initially bare Si0.5Ge0.5(100)-p(2×2) with buckled dimers after adsorption of 3.3 Cl per nm², 1.23 nm² surface cell; r2SCAN+rVV10 (remark: from a provisional projection; one random arrangement of the alloy); average ICOHP per intact back bond to Ge or Si prior to modification, for surface Si subsequently coordinated by 1 added Cl: -5.56 eV; average ICOHP of intact back bonds to Ge and Si after modification, for surface Si bonded to 1 added Cl: -5.08 eV